Formula	Symmetry	Method	Remark	Result
ordered Ge0.5Si0.5C	R3m, no. 160	PBE	doubtful: it includes the strain energy of another functional's geometry	ΔEf 0.29 eV/atom
Ag2BC2	I4/mmm	MACE-MPA-0 (machine-learned potential)	doubtful: it relaxed to a cell whose proportions differ from the given one's by over 8%	ΔEf 1.09 eV/atom
YSc2InN4	Cmmm, no. 65	LDA	-	harmonic average of the effective mass of holes over crystal directions 0.413 m_0
hcp yttrium	-	PBEsol	-	DOS near EF (about ±0.2 eV) 1.947 states/eV per atom; avg. Fermi velocity vF 2.589 10⁵ m/s; direction-averaged Drude plasma frequency 4.122 eV; in-plane Drude plasma frequency 3.477 eV; ħω_p,c 5.176 eV; (ρλ)_avg over directions 9.982 10⁻¹⁶ Ω m²